Computed values

DFT (r2SCAN) predicts that Si on Hf's site next to interstitial O in monoclinic HfO2 [P21/c] (charge 0, on the O site with 4 Hf at 2.14 to 2.25 Å) has a Q_Hf (Bader, single atom at r = 3.2 Å from the defect centre) of 2.65 e, a q_Bader(O) averaged over 2 atoms 3.7 Å from the defect center of -1.33 e, a q_Bader(Hf) averaged over 2 atoms 3.7 Å from the defect center of 2.64 e and a q_Bader(Hf) averaged over 2 atoms 3.8 Å from the defect center of 2.66 e.